Simulation summary

HISS run on NbRh5 in Cmmm, +2.4% biaxial strain in the (001) plane finished: calculated VBM–CBM gap = 0.00 eV
DFT (PBEsol) run on calcium metavanadate in C2/m finished: calculated VBM–CBM gap = 2.81 eV
optB88-vdW run on AgInSn2 in Pmm2 finished: calculated VBM–CBM gap = 0.00 eV
HSEsol run on SrCdZn2In in Imm2 finished: calculated VBM–CBM gap = 0.00 eV
DFT (r2SCAN) run on ordered W1.5Mo1.5Pt in P-4m2 finished: calculated VBM–CBM gap = 0.00 eV
DFT (r2SCAN) run on Cu1 Hf3 Ir2 in P4/mmm finished: calculated VBM–CBM gap = 0.00 eV
HISS+SOC run on N2 Se1 Th2 in P-3m1 finished: calculated VBM–CBM gap = 2.73 eV
N12 run on IrPdCuAl in F-43m finished: calculated VBM–CBM gap = 0.00 eV
HLE17 run on Co1 La1 O6 Po1 in P312, +4.5% (0001) biaxial strain finished: calculated VBM–CBM gap = 0.94 eV
hybrid DFT (HSE06) run on Br6 Hf1 Rb2 in Fm-3m finished: calculated VBM–CBM gap = 4.42 eV
B1WC run on Ca1 Mg3 Te4 in Pm-3m finished: calculated VBM–CBM gap = 1.02 eV
RS-DDH run on Sc2InGaO6 in P-3m1, -2% uniaxial strain along [0001] finished: calculated VBM–CBM gap = 4.12 eV
hybrid DFT (HSE06) run on Hg1 S4 Sn1 Zn2 in Pmm2 finished: calculated VBM–CBM gap = 0.00 eV
hybrid DFT (HSE06) run on ordered Ge0.5Si0.5 in P4/nmm, same cell size and shape as PdSi finished: calculated VBM–CBM gap = 0.00 eV; vs lab value: Ge0.5Si0.5 (alloy, amorphous): optical gap 1.43 eV (film, hydrogenated a-Si,Ge:H, about 50 at.% Ge, magnetron sputtered, Tauc plot)
DD-RSH-CAM run on MgY4Se7 in Cm finished: calculated VBM–CBM gap = 1.65 eV
hybrid DFT (HSE06) run on C1 Ge4 Si1 in Cm finished: calculated VBM–CBM gap = 0.00 eV